DFT results

The etch step *Ti + *NH2 + HCl(g) → *Ti-Cl + NH3(g) (HCl turning NH2 into NH3; once the site has reacted with 2 HCl) on bare (100) facet of TiN (1.16 nm² slab cell) was studied in RPBE//r²SCAN+rVV10 (remark: not checked against measurements; a better way to the gas may need less; its electronic state is in doubt), where its desorption energy of the gaseous reaction product equals 0.80 eV.